Simulation summary

## bismuth oxyselenide [#139]
DFT-PBE results
bulk modulus: 77 GPa

## Zn2TeSe [#156]
Stillinger-Weber (force field) results
bulk modulus: 74 GPa

## SbAlPAs [#25]
PET-OMAD-S (machine-learned potential) results
bulk modulus: 52 GPa

## Mg3Cd2O5 [#71]
MACE-MPA-0 (machine-learned potential) results
bulk modulus: 136 GPa